Simulation summary

1. amorphous HfO2 with 6.7×10¹⁴ F atoms/cm², reaction Hf(NMe2)2* + 2 F* → Hf vacancy + HfF2(NMe2)2(g) at a top Hf atom (originally bonded to 5 F and 1 O), 1.19 nm² cell: ωB97M-V//r2SCAN+rVV10 (remark: not checked against measurements; one patch of a glass that a learned potential made; the surface is metastable, as it has a lower form) energy to desorb the etch product 5.25 eV
2. one Mo atom on free-standing monolayer 1H-MoSe2 with a vacancy of one Mo and three of its Se neighbours (cut from the upper face), where it lands from above: r2SCAN+rVV10 Q_B(Mo) 0.80 e, Hirshfeld spin moment of Mo 0.00 μB, total magnetic moment 0 μB, nearest-neighbor Mo–Se distance 2.48 Å, minimum Mo-Mo distance 2.64 Å
3. Si(001) channel with Al-doped HfO2/SiO2 as gate dielectric, O atom (bonded to 2 Si at 1.60 to 1.64 Å with an angle of 152°; 3.3 Å from the defect's centre; 1.0 Å into the amorphous SiO2 from the Si/SiO2 interface at the channel's upper face) at a Si dangling bond (backed by three Si) (charge 0; spin moment 1 μB; 0.7 Å into the Si from the Si/SiO2 interface at the channel's upper face) in a stack: HSE06 ΔSCF (remark: atoms' shifts narrowly missed their lab check; one small model of the interface; the mean of any spin-split line) ΔE_B(O 1s) relative to the average inside the defect-free amorphous SiO2 on the upper channel surface -0.70 eV
4. substitutional S on the Mo site at the (112)[1-10] symmetric tilt grain boundary of C11b MoSi2, 2.44 solute atoms per nm²: PBEsol + Landauer transport (remark: the same calculation in r2SCAN missed its lab check on pure metals' clean boundaries; the functionals differ widely on the added resistance; may not be converged; sensitive to the cell, as the crystal has few channels) impurity-induced excess boundary resistance (resistance × area) -1.6 fΩ m², ASR (area-specific resistance) 12.1 fΩ m², electron reflection coefficient R (mean) 63.6 %, G/A (Landauer) 0.05252 ×10¹⁵ S/m²
5. interstitial Cl in amorphous InGaZnO4 (cooled at 270 K/ps), mean over sites, Fermi level at the conduction band minimum, against ½Cl2: r²SCAN (remark: a learned potential made the glass; not checked against measurements) defect formation energy, q = -1 -1.18 eV
6. fcc-Ir(111)/melt-quenched-TiN/fcc-Ir(111) stack with a barrier of about 10 Å, the lowest in energy of 3 small samples, listed from the bottom up, close-packed rows parallel, the two leads aligned: RPBE (remark: the same calculation in r2SCAN missed its lab check; a learned potential made the glass; the film is partly ordered) rigid W_sep at the weakest rigid cut 3.33 J/m2, relaxed work of separation at the weakest unrelaxed cut 3.12 J/m2, W_sep (rigid), lower Ir to TiN 3.70 J/m2, unrelaxed work of separation of the TiN/upper Ir interface 4.31 J/m2
7. Ru(0001)-(2×2) with 0.25 ML of O in hcp sites, N atom (bonded to 2 C and Zr; one of 2 alike) of intact adsorbed Zr(NMe2)4, coverage 0.99 per nm²: PBEsol ΔSCF on r2SCAN+rVV10 geometries (remark: not checked against measurements; the hole is probably overscreened in this small cell) N 1s photoemission binding-energy shift ΔE_b from the N site bonded to 2 C and Zr in the gas-phase TDMAZr precursor, corrected by adding the surface's pre-adsorption work function 0.13 eV
8. aqueous conversion of [Cu(C4H5NO4)(H2O)3] (octahedral, doublet, ligand bound by 1 amine N and 2 carboxyl O) to [Cu(C4H5NO4)(H2O)2] (square pyramidal, doublet, ligand bound by 1 amine N and 2 carboxyl O), balanced by liquid water; ligand, in any protonation state: iminodiacetate: r2SCAN-D4/SMD//B3LYP-D4 with no outer waters (remark: not checked against measurements) standard-state Gibbs free energy change (25 °C) -6.1 kJ/mol